Compound & Case & Method & Remark & Result \\
\hline
Cl transfer from adsorbed SiH$_{2}$Cl$_{2}$ to the surface, leaving adsorbed SiH$_{2}$Cl, on Si-terminated C54-TiSi$_{2}$(111) already bearing 3.7 N(CH$_{3}$)$_{2}$ per square nanometer & slab area 1.36 × 10⁻¹⁴ cm² per cell & harmonic transition-state theory on RPBE//rev-vdW-DF2 & the layer rearranges into a higher form than its reference, and a lower one may exist & log10 of the backward rate constant in s⁻¹ (300 °C, per site at unit coverages) 0.4; log10 of the reaction probability per collision from the gas (300 °C, if the layer doesn't block it) -21.8 \\
reaction Mo((CH3)3CN)2(CH3)Cl* + H* → Mo((CH3)3CN)2Cl* + CH4* on Mo(110) & - & harmonic transition-state theory on r²SCAN+rVV10//rev-vdW-DF2 & the same calculation in rev-vdW-DF2 missed its lab check on barriers; further bonds break past the saddle & log10 of the backward rate constant in s⁻¹ (300 °C, per site at unit coverages) 5.1 \\
CH$_{3}$CH(CH$_{3}$)NCCHNC(CH)CH$_{3}$(ads) → CH$_{3}$CH(CH$_{3}$)NCCHNC(C)CH$_{3}$(ads) + H(ads) on CoAl(110) with mixed Al/Co termination & - & harmonic transition-state theory on rev-vdW-DF2 & this method missed its lab check on barriers & log10 of the backward rate constant in s⁻¹ (300 °C, per site at unit coverages) 6.0 \\
conversion of adsorbed Al(CH$_{3}$)$_{2}$Cl and adsorbed RhF$_{6}$ into adsorbed Al(CH$_{3}$)$_{2}$ClF and adsorbed RhF$_{5}$ on Al/Rh-terminated RhAl(110) & - & harmonic transition-state theory on rev-vdW-DF2 & this method missed its lab check on barriers; no saddle, as the path falls straight to the products; further bonds break past the saddle & log10 of the backward rate constant in s⁻¹ (300 °C, per site at unit coverages) -21.1 \\
Al(CH$_{3}$)$_{2}$Cl(a) → Al(CH$_{3}$)Cl(a) + CH$_{3}$(a) on the cobalt (0001) surface & - & harmonic transition-state theory on rev-vdW-DF2 & this method missed its lab check on barriers; it probably has a faster way to split; only an estimate, as no saddle converged; a reactant or product has no intact minimum & log10 of the backward rate constant in s⁻¹ (300 °C, per site at unit coverages) -1.7 \\
MoCl$_{2}$* → MoCl* + Cl* on the Si-terminated (10-11) surface of hexagonal MoSi$_{2}$ & - & harmonic transition-state theory on RPBE//rev-vdW-DF2 & the barrier may be too low, as DFT didn't follow the whole path; the barrier may be far too high, as the path may not begin at the reactant's lowest pose; the path may not begin at the reactant's pose & log10 of the backward rate constant in s⁻¹ (300 °C, per site at unit coverages) 5.6 \\
the reaction SiH3I* → SiH2I* + H* on Ni-terminated δ-Ni2Si(100) (axes b < a < c) & - & harmonic transition-state theory on r²SCAN+rVV10//rev-vdW-DF2 & the same calculation in rev-vdW-DF2 missed its lab check on barriers; a pose with a barely broken bond is lower; it probably has a faster way to split & log10 of the backward rate constant in s⁻¹ (300 °C, per site at unit coverages) 9.6 \\
the reaction CH3NCH2* → CH3NCH* + H* on Al-terminated Al3Ta(110) & - & harmonic transition-state theory on rev-vdW-DF2 & this method missed its lab check on barriers; a lower minimum than the products' lies just after the saddle & log10 of the backward rate constant in s⁻¹ (300 °C, per site at unit coverages) 8.6 \\
SiI$_{2}$* → SiI* + I* on the Si-terminated TaSi$_{2}$(10-12) surface & - & harmonic transition-state theory on r²SCAN+rVV10//rev-vdW-DF2 & the same calculation in rev-vdW-DF2 missed its lab check on barriers; the surface itself rearranges & log10 of the backward rate constant in s⁻¹ (300 °C, per site at unit coverages) 3.8 \\
reaction Ni(acac)2* → Ni(acac)* + acac* on Si-terminated NiSi2(111) & acac: acetylacetonate & harmonic transition-state theory on RPBE//rev-vdW-DF2 & no saddle, and the path may rise further & log10 of the backward rate constant in s⁻¹ (300 °C, per site at unit coverages) -7.4; log10 of the reaction probability per collision from the gas (300 °C) -13.8 \\
reaction Si2* → 2 Si* on Si-terminated tetragonal WSi2(112) & - & harmonic transition-state theory on r²SCAN+rVV10//rev-vdW-DF2 & the same calculation in rev-vdW-DF2 missed its lab check on barriers; the saddle has no imaginary mode on a rigid slab; the surface itself rearranges & log10 of the backward rate constant in s⁻¹ (300 °C, per site at unit coverages) 11.4 \\
the reaction SiH(CH3)2* → Si(CH3)2* + H* on Ni(111) & - & harmonic transition-state theory on r²SCAN+rVV10//rev-vdW-DF2 & the same calculation in rev-vdW-DF2 missed its lab check on barriers & log10 of the backward rate constant in s⁻¹ (300 °C, per site at unit coverages) 11.6 \\
surface step N$_{2}$H$_{4}$* + Cl* → NH$_{2}$NH* + HCl* on the (111) face of iridium & - & harmonic transition-state theory on rev-vdW-DF2 & this method missed its lab check on barriers & log10 of the backward rate constant in s⁻¹ (300 °C, per site at unit coverages) 10.2 \\
formation of Hhfac* and HCOO* from hfac* and HCOOH* on Rh(111) & Hhfac: hexafluoroacetylacetone (enol), hfac: hexafluoroacetylacetonate & harmonic transition-state theory on rev-vdW-DF2 & this method missed its lab check on barriers & log10 of the backward rate constant in s⁻¹ (300 °C, per site at unit coverages) 9.5 \\
reaction Ru(C6H6)(tmm)* → Ru(CH2C(CH)CH2)(C6H6)* + H* on Ru(0001) & tmm: trimethylenemethane & harmonic transition-state theory on RPBE//rev-vdW-DF2 & - & log10 of the backward rate constant in s⁻¹ (300 °C, per site at unit coverages) -8.4; log10 of the reaction probability per collision from the gas (300 °C) -8.1 \\
surface reaction Pt(CH$_{3}$)$_{2}$* → Pt(CH$_{2}$)(CH$_{3}$)* + H* on the Si-terminated PtSi(011) surface (axes b < a < c) & - & harmonic transition-state theory on r²SCAN+rVV10//rev-vdW-DF2 & the same calculation in rev-vdW-DF2 missed its lab check on barriers & log10 of the backward rate constant in s⁻¹ (300 °C, per site at unit coverages) -2.6 \\
the reaction Al(C2H5)3F* + IrF5* → Al(C2H5)2F* + Ir(C2H5)F5* on Al/Ir-terminated IrAl(110) & - & harmonic transition-state theory on RPBE//rev-vdW-DF2 & a lower path, on which other bonds change too, may exist; only an estimate, as no saddle converged; further bonds break past the saddle & log10 of the backward rate constant in s⁻¹ (300 °C, per site at unit coverages) -12.1 \\
the reaction Si3H8* → SiH3SiH2* + SiH3* on Si-terminated TiSi(210) (axes b < c < a) & - & harmonic transition-state theory on rev-vdW-DF2 & this method missed its lab check on barriers; it probably has a faster way to split & log10 of the backward rate constant in s⁻¹ (300 °C, per site at unit coverages) 6.6; log10 of the reaction probability per collision from the gas (300 °C) 0.0 \\
the reaction Nb(CH3)* → Nb* + CH3* on Si-terminated NbSi2(10-12) & - & harmonic transition-state theory on RPBE//rev-vdW-DF2 & the surface itself rearranges; the saddle has no imaginary mode on a rigid slab; an earlier saddle may be higher; the saddle is mainly another motion than the bond's breaking & log10 of the backward rate constant in s⁻¹ (300 °C, per site at unit coverages) 8.9 \\
the reaction WOI4* → WI4* + O* on W(110) & - & harmonic transition-state theory on RPBE//rev-vdW-DF2 & no saddle, as the path falls straight to the products; a reactant or product has no intact minimum; further bonds break past the saddle & log10 of the backward rate constant in s⁻¹ (300 °C, per site at unit coverages) 6.0 \\
reaction Cu(CH3)* → Cu* + CH3* on Al-terminated θ-CuAl2(001) & - & harmonic transition-state theory on r²SCAN+rVV10//rev-vdW-DF2 & the same calculation in rev-vdW-DF2 missed its lab check on barriers; the surface itself rearranges; the saddle has no imaginary mode on a rigid slab & log10 of the backward rate constant in s⁻¹ (300 °C, per site at unit coverages) 8.3 \\
the reaction Ni(CO)4* → Ni(CO)3* + CO* on Ni/Si-terminated NiSi(111) precovered with 5.2 Si per nm² & 1.16 nm² cell & harmonic transition-state theory on optB88-vdW//rev-vdW-DF2 & the same calculation in rev-vdW-DF2 missed its lab check on clean surfaces' barriers; the barrier may be far too high, as the top wasn't joined to the reactant; no saddle, as the path falls straight to the products & log10 of the backward rate constant in s⁻¹ (300 °C, per site at unit coverages) 2.3; log10 of the reaction probability per collision from the gas (300 °C) -2.6 \\
reaction TiCpCl2* + AlH(CH3)2Cl* → Ti(CH3)CpCl2* + AlH(CH3)Cl* on Al-terminated γ-TiAl(110) & - & harmonic transition-state theory on rev-vdW-DF2 & this method missed its lab check on barriers; the barrier may be far too high, as the path may not begin at the reactant's lowest pose; only an estimate, as no saddle converged; further bonds break past the saddle & log10 of the backward rate constant in s⁻¹ (300 °C, per site at unit coverages) 5.7 \\
dissociation of Mo(CO)4* into Mo(CO)3* and CO* on Mo/N-terminated β-Mo2N(001) & - & harmonic transition-state theory on optB88-vdW//rev-vdW-DF2 & the same calculation in rev-vdW-DF2 missed its lab check on barriers; the saddle has no imaginary mode on a rigid slab & log10 of the backward rate constant in s⁻¹ (300 °C, per site at unit coverages) 8.8 \\